DFT results

Crystal  System  Method  Remark  Result
amorphous GaGeSe (atomic ratio Ga:Ge:Se = 12:24:64)  -  r2SCAN+rVV10  a learned potential made the glass  high-frequency dielectric constant ε$_∞$ 6.35; static dielectric constant κ 10.7
amorphous Ta$_{16.9}$Al$_{16.3}$O$_{66.8}$  -  r2SCAN+rVV10  a learned potential made the glass  average Born effective charge of Al 3.10 e; average Born effective charge of O -2.13 e; average Born effective charge of Ta 5.40 e
amorphous LaAlO$_3$  $\mathrm{Sn_{Al}}$, site-averaged  HSE06 hybrid DFT  this method missed its lab check; a learned potential made the glass  vertical charge transition level above the VBM, charge -1 to 0 0.86 eV; unrelaxed charge transition level, energy below E$_{CBM}$, -1 → 0 in the -1 geometry 4.41 eV
amorphous Hf$_{27.3}$Mg$_{6.8}$La$_{1.8}$O$_{64.1}$  -  r2SCAN+rVV10  a learned potential made the glass; this method failed its lab check; its conductivities tend to be low  κ$_{AF}$(300 K) 0.836 W/m·K; heat diffusivity at 300 K 0.327 mm²/s
amorphous In$_{18.6}$Sn$_{17.9}$O$_{63.6}$  -  r2SCAN meta-GGA  a learned potential made the glass  dielectric constant κ (static) 16.125
amorphous Nb$_2$O$_5$  $\mathrm{V_{O}}$  HSE06 hybrid DFT  this method missed its lab check; a learned potential made the glass  trap level σ over sites (vertical transition +1 → +2, energies from E$_v$) 0.37 eV
amorphous Zr$_2$Al$_2$O$_7$  $\mathrm{Cl_{i}}$  HSE06 hybrid DFT  this method failed its lab check; a learned potential made the glass  SD of the (+1/0) level above E$_V$ over sites 0.38 eV; SD of the (0/-1) level above E$_V$ over sites 0.24 eV; SD of the (+1/-1) level above E$_V$ over sites 0.19 eV
amorphous Zr$_{16.2}$Hf$_{10}$Y$_{6.5}$Ti$_{1.7}$O$_{65.6}$  -  r2SCAN+rVV10  a learned potential made the glass; this method failed its lab check; its conductivities tend to be low  κ$_{AF}$ at 100 K 0.454 W/m·K; κ$_{AF}$ at 150 K 0.643 W/m·K; κ$_{AF}$ at 200 K 0.782 W/m·K; κ$_{AF}$ at 250 K 0.879 W/m·K; κ$_{AF}$ at 400 K 1.03 W/m·K; κ$_{AF}$ at 500 K 1.08 W/m·K